DFT results

Q: What does hybrid DFT (HSE06) give for YScInGaN$_{4}$ in Pm, #6 (remark: doubtful: it includes the strain energy of another functional's geometry)?
A: The formation energy referenced to the Amm2 phases of Sc$_{2}$InGaN$_{4}$ and Y$_{2}$InGaN$_{4}$ is 13.14 meV atom⁻¹.